First-principles data

With vdW-DF-cx, we obtain for a neutral vacant Zr site (Va_{Zr}) in ordered Hf₀.₇₅Zr₀.₂₅P [P3m1] (32-atom cell, from the pure elements) (remark: doubtful: it includes the strain energy of another functional's geometry) a formation energy of 4.2 eV. With DFT-PBEsol, we obtain for a neutral vacant Ni site (Va_{Ni}) (next to 2 Co and 10 Ni) in Ni₇Co [Fm3̄m] (32-atom cell, Ni-rich) a formation energy of 1.8 eV. With PET-MAD-S 1.6+D3(BJ) (machine-learned potential), we obtain for a neutral Al vacancy (site 4 of 5) in Ga2Al5Sb7 [R3m] (42-atom cell, from the pure elements) a formation energy of 2.8 eV. Calculations on a neutral Ir antisite on the Mg site (Ir_{Mg}) in Ir₄YMg [F4̄3m] (24-atom cell, from the pure elements) with OFR2 (remark: doubtful: it includes the strain energy of another functional's geometry) yield a formation energy of 2.7 eV. With r2SCAN+D3(BJ), we obtain for a neutral S vacancy (next to 3 Ga) in In3Ga5Se6S2 [Pm] (32-atom cell, from the pure elements) (remark: doubtful: the cell, or its vacuum, may be too small for this result) a formation energy of 3.3 eV. With r2SCAN+rVV10, we obtain for a neutral vacant Ge site (Va_{Ge}) (next to 2 Ge, 1 Si and 1 Sn) in ordered Sn₀.₂₅Ge₀.₁₈₇₅Si₀.₅₆₂₅ [Pm] (32-atom cell, from the pure elements) (remark: doubtful) a formation energy of 1.8 eV. With r2SCAN+rVV10, we obtain for a neutral Mo vacancy (site 2 of 3) in Mo3Rh5 [Amm2] (32-atom cell, Mo-rich) a formation energy of 2.2 eV. With hybrid DFT (HSE06), we obtain for a neutral H interstitial in Mg4Pt2Ag [R-3m] (28-atom cell, from the pure elements) (remark: doubtful: it includes the strain energy of another functional's geometry) a formation energy of 0.0 eV.